{"formula": "Li4S3OH4", "sg": "Pm", "xc": "PBE0", "remark": "doubtful: the cell and its end members may not have kept one structure", "LiOH–LiSH mixing energy (Ama2 endmembers as reference) [meV atom⁻¹]": 23.50}
{"formula": "Li₂SOH₂", "sg": "Pmn2₁", "xc": "RPA@r2SCAN", "LiOH–LiSH mixing energy (Ama2 endmembers as reference) [meV atom⁻¹]": 25.17}